Within r²SCAN, monoclinic Y$_4$Ga$_2$Ge$_5$ [P2/m] is found to have a stiffness coefficient c$_{11}$ of 162 GPa, a stiffness coefficient c$_{12}$ of 50.0 GPa, a stiffness coefficient c$_{13}$ of 43.9 GPa, a stiffness coefficient c$_{22}$ of 150 GPa, a stiffness coefficient c$_{23}$ of 42.8 GPa and a stiffness coefficient c$_{33}$ of 161 GPa.

tetragonal Sc$_2$CuAg$_3$ [P4mm] was studied in r²SCAN, where its stiffness coefficient c$_{11}$ equals 126 GPa, its stiffness coefficient c$_{12}$ equals 95.8 GPa, its stiffness coefficient c$_{13}$ equals 75.9 GPa, its stiffness coefficient c$_{33}$ equals 170 GPa, its stiffness coefficient c$_{44}$ equals 47.5 GPa and its stiffness coefficient c$_{66}$ equals 84.9 GPa.

orthorhombic Ba$_2$SmInSe$_5$ [Cmc2$_1$] was studied in r2SCAN+rVV10, where its stiffness coefficient c$_{11}$ equals 88.9 GPa, its stiffness coefficient c$_{12}$ equals 24.0 GPa, its stiffness coefficient c$_{13}$ equals 32.3 GPa, its stiffness coefficient c$_{22}$ equals 53.1 GPa, its stiffness coefficient c$_{23}$ equals 27.9 GPa and its stiffness coefficient c$_{33}$ equals 59.2 GPa.

rhombohedral Sc$_4$NiCu$_2$Ag [R-3m] was studied in r²SCAN, where its stiffness coefficient c$_{11}$ equals 152 GPa, its stiffness coefficient c$_{12}$ equals 75.4 GPa, its stiffness coefficient c$_{13}$ equals 69.3 GPa, its stiffness coefficient c$_{33}$ equals 157 GPa, its stiffness coefficient c$_{44}$ equals 36.5 GPa and its stiffness coefficient c$_{14}$ equals -4.0 GPa.

Within r2SCAN+rVV10, C8H22I6N2 [P-1] is found to have a stiffness coefficient c$_{44}$ of 3.9 GPa, a stiffness coefficient c$_{55}$ of 12.9 GPa, a stiffness coefficient c$_{66}$ of 3.7 GPa, a stiffness coefficient c$_{14}$ of -2.1 GPa, a stiffness coefficient c$_{15}$ of 9.8 GPa and a stiffness coefficient c$_{16}$ of 1.1 GPa.

Within r2SCAN+rVV10, Zn(N3)2 [P21/c] is found to have a stiffness coefficient c$_{46}$ of 0.9 GPa.

Within r²SCAN, tetragonal NaEuCr$_2$O$_8$ [I-4m2] is found to have a stiffness coefficient c$_{11}$ of 137 GPa, a stiffness coefficient c$_{12}$ of 19.8 GPa, a stiffness coefficient c$_{13}$ of 38.4 GPa, a stiffness coefficient c$_{33}$ of 191 GPa, a stiffness coefficient c$_{44}$ of 29.1 GPa and a stiffness coefficient c$_{66}$ of 6.7 GPa.

Within r²SCAN, monoclinic MgSn$_2$F$_6$ [P2$_1$/c] is found to have a stiffness coefficient c$_{11}$ of 36.5 GPa, a stiffness coefficient c$_{12}$ of 6.5 GPa, a stiffness coefficient c$_{13}$ of 3.1 GPa, a stiffness coefficient c$_{22}$ of 18.2 GPa, a stiffness coefficient c$_{23}$ of 6.8 GPa and a stiffness coefficient c$_{33}$ of 12.6 GPa.

Within r2SCAN+rVV10, monoclinic C$_{12}$H$_{10}$N$_2$NiO$_4$ [C2/c] is found to have a stiffness coefficient c$_{46}$ of -2.6 GPa.

triclinic NaTbP$_2$S$_6$ [P-1] was studied in r²SCAN, where its stiffness coefficient c$_{45}$ equals -0.3 GPa, its stiffness coefficient c$_{46}$ equals 0.2 GPa and its stiffness coefficient c$_{56}$ equals -3.0 GPa.

Within r2SCAN+rVV10, triclinic C$_{12}$H$_{12}$Br$_2$CdN$_2$O$_2$ [P-1] is found to have a stiffness coefficient c$_{45}$ of -2.0 GPa, a stiffness coefficient c$_{46}$ of -8.1 GPa and a stiffness coefficient c$_{56}$ of -1.2 GPa.

Hf3TaC4 [R-3m] was studied in r²SCAN, where its stiffness coefficient c$_{11}$ equals 548 GPa, its stiffness coefficient c$_{12}$ equals 125 GPa, its stiffness coefficient c$_{13}$ equals 134 GPa, its stiffness coefficient c$_{33}$ equals 537 GPa, its stiffness coefficient c$_{44}$ equals 219 GPa and its stiffness coefficient c$_{14}$ equals -13.8 GPa.

cubic Ca$_2$Fe$_2$O$_7$ [Fd-3m] was studied in r2SCAN+U, where its stiffness coefficient c$_{11}$ equals 235 GPa, its stiffness coefficient c$_{12}$ equals 97.0 GPa and its stiffness coefficient c$_{44}$ equals 96.2 GPa.

Within r2SCAN+U, tetragonal ZnNi$_2$O$_4$ [I4$_1$/a] is found to have a stiffness coefficient c$_{16}$ of -2.5 GPa.

CoSeO₃·H₂O [P2₁/c] was studied in r2SCAN+U+rVV10, where its stiffness coefficient c$_{46}$ equals -4.1 GPa.

Cu(C3H4O3N)2·2H2O [P-1] was studied in r2SCAN+rVV10, where its stiffness coefficient c$_{24}$ equals 3.5 GPa, its stiffness coefficient c$_{25}$ equals -0.7 GPa, its stiffness coefficient c$_{26}$ equals 8.5 GPa, its stiffness coefficient c$_{34}$ equals 6.9 GPa, its stiffness coefficient c$_{35}$ equals 0.8 GPa and its stiffness coefficient c$_{36}$ equals 2.0 GPa.

Within r2SCAN+rVV10, Ti2NbTe6 [C2/m] is found to have a stiffness coefficient c$_{44}$ of 22.0 GPa, a stiffness coefficient c$_{55}$ of 23.7 GPa, a stiffness coefficient c$_{66}$ of 16.6 GPa, a stiffness coefficient c$_{15}$ of 5.2 GPa, a stiffness coefficient c$_{25}$ of 5.2 GPa and a stiffness coefficient c$_{35}$ of 14.2 GPa.

ZrCoNiSn [F-43m] was studied in r²SCAN, where its stiffness coefficient c$_{11}$ equals 219 GPa, its stiffness coefficient c$_{12}$ equals 117 GPa and its stiffness coefficient c$_{44}$ equals 85.3 GPa.

Within r²SCAN, orthorhombic YCoGa [Pnma] is found to have a stiffness coefficient c$_{11}$ of 143 GPa, a stiffness coefficient c$_{12}$ of 36.8 GPa, a stiffness coefficient c$_{13}$ of 50.9 GPa, a stiffness coefficient c$_{22}$ of 175 GPa, a stiffness coefficient c$_{23}$ of 62.5 GPa and a stiffness coefficient c$_{33}$ of 111 GPa.

Within r2SCAN+rVV10, C10H12O3 [P21] is found to have a stiffness coefficient c$_{46}$ of 0.8 GPa.

Within r²SCAN, Y3NiZn3 [Imm2] is found to have a stiffness coefficient c$_{44}$ of 23.4 GPa, a stiffness coefficient c$_{55}$ of 11.0 GPa and a stiffness coefficient c$_{66}$ of 42.5 GPa.

Within r²SCAN, monoclinic LaBS$_3$ [P2$_1$/m] is found to have a stiffness coefficient c$_{44}$ of 7.4 GPa, a stiffness coefficient c$_{55}$ of 5.1 GPa, a stiffness coefficient c$_{66}$ of 17.7 GPa, a stiffness coefficient c$_{15}$ of 0.8 GPa, a stiffness coefficient c$_{25}$ of 0.1 GPa and a stiffness coefficient c$_{35}$ of -3.3 GPa.

tetragonal TaCo$_2$Rh [P4/mmm] was studied in r²SCAN, where its stiffness coefficient c$_{11}$ equals 352 GPa, its stiffness coefficient c$_{12}$ equals 231 GPa, its stiffness coefficient c$_{13}$ equals 182 GPa, its stiffness coefficient c$_{33}$ equals 232 GPa, its stiffness coefficient c$_{44}$ equals 172 GPa and its stiffness coefficient c$_{66}$ equals 146 GPa.

Within r²SCAN, Mn3Ir [P4/mmm] is found to have a stiffness coefficient c$_{11}$ of 220 GPa, a stiffness coefficient c$_{12}$ of 104 GPa, a stiffness coefficient c$_{13}$ of 105 GPa, a stiffness coefficient c$_{33}$ of 215 GPa, a stiffness coefficient c$_{44}$ of 129 GPa and a stiffness coefficient c$_{66}$ of 136 GPa.